Computed values

r²SCAN predicts that yttrium scandium indium nitride (YSc<sub>2</sub>InN<sub>4</sub>) (space group R-3m) (-3.6% uniaxial strain along [0001]) has an electron effective mass of 0.43 m_0.
LDA predicts that HfSn<sub>2</sub>GeSi<sub>2</sub>N<sub>8</sub> (space group Pm) (+1.6% biaxial strain in the (001) plane, other dimensions held) has an electron effective mass of 0.31 m_0.